r2SCAN+rVV10 on rev-vdW-DF2 geometries predicts that an ordered monolayer of the carboxylic acid C5H10O2 (R-COOH → RCOO* + ½ H2, R = butyl) on bare Ru(0001) (3.97 molecules per nm², 1 per cell) (remark: not checked against measurements) has an average reaction energy per adsorbate (uncoated surface and gas as reference, negative = favourable) of -1.73 eV and a work function of the bare surface of 5.17 eV.
optB88-vdW on rev-vdW-DF2 geometries predicts that an ordered monolayer of the alkyne C6H10 (R-C≡CH → RCC* + ½ H2, R = butyl) on clean Cu(111) single-crystal surface (packing density 5.21 molecules/nm², 2 per supercell) (remark: not checked against measurements) has an average reaction energy per adsorbate (uncoated surface and gas as reference, negative = favourable) of -0.99 eV.